DFT results

Fe2O2(TeO3) (P2_1/c) / r2SCAN+U / conduction-band effective mass along b: 4.0 m_0 / conduction-band effective mass along a: 9.9 m_0
PaMnAsO (P4/nmm) / r²SCAN / volume: 16.1 Å³ per atom
Bi3FeMo2O12 (C2/c) / r2SCAN+U / conduction-band density-of-states effective mass: 6.4 m_0 / effective DOS Nc (T = 300 K): 4e+20 cm^-3 / gap to the next-higher conduction band in the same spin channel: 0.00 eV / hole effective mass mp*: 5.2 m_0 / mh* (DOS): 6.1 m_0 / effective density of states in the valence band at 300 K: 3.8e+20 cm^-3
YMg2ZrAu4 (P4/mmm) / r²SCAN / minimum Mg–Au interatomic distance: 2.87 Å / minimum Zr–Au interatomic distance: 2.87 Å / minimum Y–Au interatomic distance: 3.01 Å
C14 SrMg2 (P6_3/mmc) / r²SCAN / abs. cross section per particle volume (small sphere in water, 400–700 nm): 32 μm²/μm³ / abs. cross section per particle volume (small sphere in water, 700–1350 nm): 3.1 μm²/μm³
Hf5AuSb3 (P63/mcm) / r²SCAN / Drude plasma energy ħΩ_p: 2.96 eV / square root of the mean-square Fermi velocity: 4.37 ×10⁵ m/s / resistivity–mean free path product (ρλ): 26.2 ×10⁻¹⁶ Ω m² / lowest plasma frequency ωp: 2.42 eV / maximum Drude plasma frequency: 3.82 eV / ρλ product along the best axis: 17.4 ×10⁻¹⁶ Ω m²
K2Tb2US6 (C2/m) / r2SCAN+rVV10 / conduction-band density-of-states effective mass: 14 m_0 / effective DOS Nc (T = 300 K): 1.3e+21 cm^-3 / gap to the next-higher conduction band in the same spin channel: 0.20 eV / mh* (DOS): 22 m_0 / effective density of states in the valence band at 300 K: 2.6e+21 cm^-3 / valence-band separation Ev1 − Ev2 within the VBM spin channel: 0.01 eV
Ta3Sb (P4/mmm) / r²SCAN / R at λ = 450 nm: 50 % / R at λ = 550 nm: 54 % / R at λ = 633 nm: 56 % / R at λ = 650 nm: 56 %
Bi2NiInO6 (Pc) / r2SCAN+U / max. atomic-sphere spin moment ms: 1.69 μ_B / average spin splitting within 1 eV below the valence band maximum: 0.039 eV / avg. spin splitting (CBM to CBM + 1 eV): 0.021 eV
Mn(OH)Br (C2/m) / r2SCAN+U+rVV10 / ⟨V_Bader⟩(Mn): 11.3 Å³ / ⟨V_Bader⟩(O): 15.2 Å³ / ⟨V_Bader⟩(H): 2.6 Å³ / ⟨V_Bader⟩(Br): 32.8 Å³
Cs2Sc2Sb2S (I4/mmm), 121Sb Mössbauer parameters / r2SCAN+rVV10 / isomer shift at Sb nuclei (InSb standard): 0.87 mm/s / signed quadrupole coupling constant (QCC) of Sb: 1.69 mm/s / electric field gradient Vzz at Sb: -3.86 ×10²¹ V/m² / EFG asymmetry (Sb): 0.00
Ag(C2H6N2S)(CN) (P-1) / r2SCAN+rVV10 / ⟨V_Bader⟩(Ag): 21.3 Å³ / ⟨V_Bader⟩(C): 9.4 Å³ / ⟨V_Bader⟩(N): 17.1 Å³ / ⟨V_Bader⟩(H): 4.7 Å³ / ⟨V_Bader⟩(S): 25.1 Å³
MgAlB4 (Pbam) / r²SCAN / Re(ε) at 633 nm: 1.7 / imaginary part of the dielectric function at 633 nm: 13
Li2CrHfS4 (P2/m) / r²SCAN / magnitude of e²qQ/h at the Hf site: 260 MHz / highest nuclear quadrupole resonance frequency of hafnium: 54.5 MHz
CoPt2 (I4/mmm) / r²SCAN / computed band gap in the presence of spin-orbit coupling: 0.00 eV
BaAg3 (R-3m) / r²SCAN / unscreened Drude plasma frequency ħω_p: 4.36 eV / smallest principal Drude plasma energy ħω_p: 3.01 eV / lowest plasmon frequency: 7.32 eV / plasmonic figure of merit −ε′/ε″ at 633 nm: 0.99 / solar absorptance of an opaque sample: 36 % / daylight transmittance of a 10 nm film: 51 %